Calculations on the O_i⁰ defect in tetragonal CuIr4La2Si3 (space group P-4m2, No. 115) (30-atom supercell) with PBEsol yield a DOS near EF (about ±0.4 eV) of 0.456 states/eV per atom.
Calculations on Au substituting for Ni (site 2 of 4) in MnFe6Ni7 (space group P4/mmm) (14.3% Au) with HSE06 yield a DOS near EF (about ±0.4 eV) of 0.419 states/eV per atom, a spin polarization near EF of -53.90 % and a maximum local spin moment of 3.878 μB.
Calculations on the v_Y⁰ defect (next to 3 Si and 3 Te) in triclinic Y6Si2SbTe3 (space group P-1, No. 2) (36-atom supercell) with LDA yield a DOS near EF (about ±0.4 eV) of 0.303 states/eV per atom.
Calculations on orthorhombic NiCo3Si2 (space group Pmn2_1, No. 31) with SOGGA yield a DOS near EF (about ±0.4 eV) of 0.834 states/eV per atom, a spin polarization near EF of -19.81 % and a maximum local spin moment of 0.563 μB.